Calculated properties

We ran GLLB-SC on monoclinic MoY2O6 and found that its computed Eg (GLLB-SC) is 3.57 eV.
We ran GLLB-SC on KCu2TaS4 (Ama2) and found that its computed Eg (GLLB-SC) is 3.37 eV.
When Tl3SbS3 (R3m) is calculated with GLLB-SC, the computed Eg (GLLB-SC) is 2.56 eV. In the lab, Tl3SbS3 (R3m) shows a band gap of 1.48 eV (direct).